First-principles data

Compound  Space group  Method  Lattice constant a [Å]  Lattice constant c [Å]  Density [g/cm³]  Mean distance to the nearest neighbour [Å]
PbSnSTe  R3m  PBEsol  4.300  20.98  7.199  2.968